Computed values

With DFT-r2SCAN, we obtain for Cu<sub>2</sub>In<sub>2</sub>PdPtZr<sub>2</sub> (#115) a density of states at the Fermi level of 0.37 per eV per atom.